Calculated properties

r²SCAN+rVV10 gives Na4HgSb2 (space group R-3m, rhombohedral) a ΔE(VB1–VB2) of 0.00 eV. r²SCAN+rVV10 predicts that NH4AuWSe4 (space group I-4) has a ΔE(VB1–VB2) of 0.23 eV. r²SCAN+rVV10 gives CsTlAs (space group C2/m) a ΔE(VB1–VB2) of 1.65 eV. DFT-r2SCAN predicts that Sr2LuNbO6 double perovskite has a ΔE(VB1–VB2) of 0.00 eV. r²SCAN+rVV10 predicts that Al2SnSe4 (space group I4/m, tetragonal) has a ΔE(VB1–VB2) of 0.44 eV. r²SCAN+rVV10 predicts that CH5N7O3 (space group C2/c, monoclinic) has a ΔE(VB1–VB2) of 0.00 eV. r²SCAN+rVV10 gives Cs4HfTe4 (space group I-42m) a ΔE(VB1–VB2) of 0.00 eV. DFT-r2SCAN gives Ga2TiO5 (space group C2/c) a ΔE(VB1–VB2) of 0.00 eV. r²SCAN+rVV10 predicts that C8H12Cl4N4S2Zn (space group P-1, triclinic) has a ΔE(VB1–VB2) of 0.03 eV. DFT-r2SCAN gives Cu2HgSiS4 (space group I-42m, tetragonal) a ΔE(VB1–VB2) of 0.00 eV. r²SCAN+rVV10 gives K2BaCdAs2 (space group Pmc21, orthorhombic) a ΔE(VB1–VB2) of 0.07 eV. r²SCAN+rVV10 gives C16H24CaN6O10S4 (space group P-1, triclinic) a ΔE(VB1–VB2) of 0.01 eV. DFT-r2SCAN predicts that Rb3PbIn3O8 (space group R-3m, rhombohedral) has a ΔE(VB1–VB2) of 0.00 eV. r²SCAN+rVV10 predicts that RbK2VSe4 (space group I-42m, tetragonal) has a ΔE(VB1–VB2) of 0.03 eV. DFT-r2SCAN gives RbNaSnO3 (space group C2/c, monoclinic) a ΔE(VB1–VB2) of 0.00 eV. r²SCAN+rVV10 gives Cs2CaSn2S4 (space group C2/m, monoclinic) a ΔE(VB1–VB2) of 1.12 eV.